| compound | space group | system | functional | remark | result |
|---|---|---|---|---|---|
| Ge$_{2}$Si$_{5}$ | #8 | neutral antisite Ge on the Si sublattice (Ge$_{Si}$) (site 2 of 10), Si-rich case, periodic cell with 42 atoms | GGA-PBEsol | doubtful | E$_{f}$ -0.01 eV |
| ordered In$_{0.5}$Ga$_{0.5}$S | #160 | sheet, N = 3 layers | DFT-LDA | - | theoretical direct band gap 1.056 eV |
| WC-type NbN | #187 | - | MACE-MPA-0 (machine-learned potential) | - | elastic stiffness coefficient c$_{44}$ 138.1 GPa |
| ordered K$_{0.5}$Na$_{0.5}$ | #221 | - | WC | doubtful: it includes the strain energy of another functional's geometry | mixing energy relative to K and Na in the Im$\bar{3}$m structure 15.11 meV atom⁻¹ |